Computed values

Y3Sc7 (space group C2/m) was studied in PET-MAD-S 1.6 (machine-learned potential), where its G_VRH equals 19.06 GPa, its VRH-averaged elastic modulus E equals 50.06 GPa, its isotropic Poisson ratio (VRH) equals 0.313, its polycrystalline P-wave velocity equals 4.468 km/s, its transverse wave speed cT in a polycrystalline solid equals 2.331 km/s and its Debye temperature ΘD from the average sound velocity equals 257.2 K.